tetragonal Zn3Al2Si7Se4 (space group P-4m2, tetragonal)
functional: HSE06 with spin-orbit coupling where it matters, at 300 K
density-of-states mass of the electrons in HSE06: 0.25 mₑ

cubic Co2MnSn (space group Fm-3m, cubic)
functional: PBEsol
mean spin polarisation of a current that phonons alone scatter: 75 %
largest spin polarisation along any direction of a current that phonons alone scatter: 75 %
size of the mean spin polarisation of a current that phonons alone scatter: 75 %
phonon-limited resistivity at 300 K along the best direction: 8.07 μΩ cm

trigonal Ga3AlTeSe3 (space group P3m1, trigonal)
functional: r2SCAN+D4
formation energy: -0.63 eV/atom

trigonal MoB2S4 (space group P-3m1, trigonal)
functional: r2SCAN+rVV10
density: 3.74 g/cm³
energy above competing phases: 14 meV/atom
cohesive energy: 5.11 eV/atom

hexagonal zirconium mononitride (ZrN) (space group P6_3/mmc, hexagonal)
functional: r2SCAN+rVV10, for the best-conducting or the mean polarisation
energy of the lowest plasmon for the best-conducting or the mean polarisation: 3.03 eV

triclinic Ca3Ag4I10 (space group P-1, triclinic)
functional: r²SCAN
volume: 38.8 Å³/atom

trigonal K4PtHf4O12 (space group P-3m1, trigonal), (01-12) facet
functional: r²SCAN
surface energy: 1.02 J/m2

orthorhombic NiPd3O4 (space group Pnnm, orthorhombic), temperature: 300
functional: Boltzmann equation in the hybrid HSE06
remark: without scattering by spins
mean lattice thermal conductivity in HSE06 at 300 K: 53.6 W/(m K)
lattice thermal conductivity in its worst direction at 300 K by the Boltzmann equation in HSE06: 49.65 W/(m K)
ratio of the best direction's lattice thermal conductivity to the worst's at 300 K by the Boltzmann equation in HSE06: 1.20